{"compound": "unpassivated clean GaSb(110) surface", "system": "reaction NH2N(CH3)2(g) → NH2* + N(CH3)2* (dissociative adsorption; NH2 goes to the Sb atom and N(CH3)2 to the Ga atom) at two bonded surface atoms (bare Ga and bare Sb), 1.58 nm² cell", "method": "r2SCAN+rVV10", "new N-Sb bond length in the product [Å]": 2.24, "new N-Ga bond length in the product [Å]": 1.92}